Simulation summary

With LDA+U, we obtain for Pb2ScSbO6 (Amm2) an electron effective mass of 0.51 m_e. With PBE, we obtain for m-HfO2 (-4.5% equibiaxial strain in (010), other strain components zero) an electron effective mass of 1.19 m_e. Calculations on Ga3AlN4 (P3m1) (uniaxial strain ε = -1.6% along [0001]) with PBEsol yield an electron effective mass of 0.21 m_e. With WC, we obtain for ZnSiN2 (P3m1) an electron effective mass of 0.21 m_e. With WC, we obtain for wurtzite SiC (uniaxial strain ε = -1% along [0001]) an electron effective mass of 0.35 m_e. Experiment gives unstrained SiC (α, P63mc) an electron mass of 0.6 m_e (averaged effective mass). With PBEsol, we obtain for MgCd3ZnTe5 (Cm) (ε_biax = -1% in the (001) plane) an electron effective mass of 0.09 m_e. Calculations on AgLaO2 (R-3m) with PBEsol yield an electron effective mass of 0.38 m_e. With r2SCAN, we obtain for BaSrZr2O6 (P4/mmm) an electron effective mass of 0.50 m_e.